HSE06@PBE predicts that BeZnO2 (Pmn21) (-3% biaxial strain in the (001) plane, other dimensions held) has a theoretical smallest direct gap of 4.271 eV.